DFT (PBEsol) predicts that a neutral germanium vacancy (next to 3 Ge and 1 Si) in Ge₃Si₁₁ (space group R3m) (42-atom supercell, Ge-rich conditions) has a formation energy of 2.17 eV.

r²SCAN+rVV10 gives a neutral zinc vacancy in Mg₆Zn₂BN (space group P4/mmm) (40-atom supercell, referenced to the pure elements) a formation energy of 0.21 eV.

SevenNet-l3i5 (machine-learned potential) predicts that a neutral phosphorus-on-arsenic antisite in BaRh₂AsP (space group I4mm) (25-atom supercell, referenced to the pure elements) has a formation energy of -0.33 eV.

DFT (r2SCAN) gives a neutral titanium vacancy (site 1 of 2) in ordered Zr₀.₂₅Ti₀.₇₅O₂ (space group C222) (36-atom supercell, referenced to the pure elements) (remark: doubtful: it includes the strain energy of another functional's geometry) a formation energy of 14.45 eV.

DFT (r2SCAN) gives a neutral Ga vacancy in GaAlN2 (space group P3m1) (36-atom cell, from the pure elements) (remark: doubtful: it includes the strain energy of another functional's geometry) a formation energy of 7.53 eV.

SevenNet-l3i5+D3(BJ) (machine-learned potential) predicts that a neutral B vacancy (site 5 of 5) in AlB5N3P3 (space group Cm) (36-atom cell, from the pure elements) (remark: doubtful: it relaxed to a cell whose proportions differ from the given one's by over 8%) has a formation energy of 0.99 eV.

SevenNet-l3i5 (machine-learned potential) gives a neutral H interstitial in BiAsO4 (space group P21/c) (24-atom cell, from the pure elements) a formation energy of 0.00 eV.

DFT (r2SCAN) gives a neutral lanthanum vacancy in CaLaSn (space group P6₃/mmc) (36-atom supercell, referenced to the pure elements) a formation energy of 0.42 eV.

SevenNet-0 (machine-learned potential) gives a neutral H vacancy (11-fold site) in cotunnite-type CaH2 (space group Pnma) (24-atom cell, Ca-rich) a formation energy of -0.23 eV.

DFT (PBE) gives a neutral nitrogen-on-carbon antisite in Ti₃HfCN₃ (space group R3m) (32-atom supercell, referenced to the pure elements) a formation energy of -1.59 eV.

MACE-MPA-0+D3(BJ) (machine-learned potential) gives a neutral silicon vacancy (site 3 of 3) in Si₅P₆O₂₅ (space group R3̄) (36-atom supercell, referenced to the pure elements) a formation energy of 14.52 eV.

PET-OMat-S (machine-learned potential) predicts that a neutral S-on-Ni antisite in NiPS3 (space group C2/m) (30-atom cell, from the pure elements) (remark: doubtful: it includes the strain energy of another functional's geometry) has a formation energy of 2.85 eV.

DFT (PBEsol) predicts that a neutral aluminum vacancy (next to 8 Al and 4 Ti) in ordered TiW₀.₅Mo₀.₅Al₆ (space group I4/mmm) (32-atom supercell, referenced to the pure elements) has a formation energy of 1.98 eV.

DFT (PBEsol) gives a neutral chromium-on-titanium antisite (site 2 of 2) in Ti₃CrN₄ (space group P4/mmm) (32-atom supercell, referenced to the pure elements) a formation energy of 2.78 eV.

DFT (PBE) gives a neutral silicon vacancy (site 9 of 9) in ordered Ge₀.₁Si₀.₉ (space group Cm) (30-atom supercell, Si-rich conditions) (remark: doubtful: it includes the strain energy of another functional's geometry) a formation energy of 2.27 eV.

PET-OMat-S (machine-learned potential) gives a neutral aluminum-on-gallium antisite (site 3 of 3) in ordered Ga₀.₆Al₀.₄Sb (space group Cm) (30-atom supercell, referenced to the pure elements) a formation energy of -0.01 eV.

DFT (PBE) predicts that the neutral carbon interstitial in MoGeSi (space group I4mm) (27-atom supercell, referenced to the pure elements) has a formation energy of 3.75 eV.

DFT (r2SCAN) gives a neutral Ta vacancy in TiTaAl6 (space group P4/mmm) (32-atom cell, from the pure elements) a formation energy of 1.93 eV.

DFT (PBE) gives a neutral selenium-on-sulfur antisite in ordered ZnS₀.₅Se₀.₅ (space group P4̄m2) (+3% biaxial (001) strain, 32-atom supercell, elemental reference states) a formation energy of 0.15 eV.

DFT (LDA) gives a neutral Ti-on-Ge antisite in TiGeO4 (space group I41/a) (24-atom cell, from the pure elements) (remark: doubtful: it includes the strain energy of another functional's geometry) a formation energy of -4.27 eV.

r²SCAN+D4 predicts that a neutral tellurium vacancy (next to 4 Mg) in MgCdZnTe₃ (space group P3m1) (48-atom supercell, referenced to the pure elements) (remark: doubtful: it includes the strain energy of another functional's geometry) has a formation energy of 4.09 eV.

DFT (r2SCAN) predicts that a neutral Ge vacancy in RuNiGeSi (space group P21) (32-atom cell, from the pure elements) has a formation energy of 1.82 eV.

DFT (LDA) predicts that a neutral silicon-on-nitrogen antisite in willemite-II silicon nitride (28-atom supercell, Si-rich conditions) (remark: doubtful: it includes the strain energy of another functional's geometry) has a formation energy of 5.23 eV.

MACE-MPA-0+D3(BJ) (machine-learned potential) gives a neutral In vacancy in InGaSeTe (space group R3m) (under +1% of biaxial strain in the (0001) plane (on the ordered crystal's own axes), 28-atom cell, from the pure elements) a formation energy of 1.97 eV.

LAK predicts that a neutral nitrogen vacancy in Ta₅NbN₆ (space group P6̄) (36-atom supercell, referenced to the pure elements) (remark: doubtful: it includes the strain energy of another functional's geometry) has a formation energy of 3.27 eV.

DFT (r2SCAN) gives a neutral molybdenum vacancy in Mo₃C₂P (space group R32) (24-atom supercell, referenced to the pure elements) (remark: doubtful: it includes the strain energy of another functional's geometry) a formation energy of 4.20 eV.

MACE-MPA-0 (machine-learned potential) gives a neutral carbon interstitial in HfZr₄CN₄ (space group Cm) (30-atom supercell, referenced to the pure elements) a formation energy of 4.02 eV.

PBE+D3 predicts that a neutral tellurium-on-selenium antisite in ordered GaTe₀.₅Se₀.₅ (space group P6₃mc) (72-atom supercell, referenced to the pure elements) (remark: doubtful: it includes the strain energy of another functional's geometry) has a formation energy of 0.50 eV.

DFT (PBEsol) predicts that a neutral oxygen vacancy (next to 1 Hf and 1 Zr) in ordered Hf₀.₂₅Zr₀.₇₅O₂ (space group I4̄2m) (24-atom supercell, referenced to the pure elements) (remark: doubtful: it includes the strain energy of another functional's geometry) has a formation energy of 6.19 eV.

DFT (PBEsol) predicts that a neutral Na vacancy (next to 3 Cl and 1 P) in K4Na4AsPCl2 (space group Pm) (24-atom cell, from the pure elements) has a formation energy of 0.47 eV.

MACE-MPA-0 (machine-learned potential) predicts that a neutral Ga vacancy (next to 8 Ga, 3 Nb and 1 Ta) in TaNbGa6 (space group C2/m) (24-atom cell, from the pure elements) has a formation energy of 1.05 eV.

vdW-DF-C09 gives a neutral tantalum vacancy in TaMoS₃Se (space group P3m1) (24-atom supercell, referenced to the pure elements) (remark: doubtful: it includes the strain energy of another functional's geometry) a formation energy of 5.51 eV.